Simulation summary

According to r2SCAN+rVV10, an unsupported 6-cation-layer Hf0.5Zr0.5O2 (101) slab cleaved from the tetragonal P42/nmc phase (indexed on a 3.6 × 3.6 × 5.2 Å cell, Hf and Zr in alternate planes, bare, doped with 1 Ta for Hf and 1 N for O per 45 Å² cell, dopants in the outermost cation layer) (remark: not checked against measurements; the doped film is only metastable) has a minimum Ta–N distance of 4.18 angstrom and a mean bond-vector change far from the dopant atoms of 0.04 angstrom.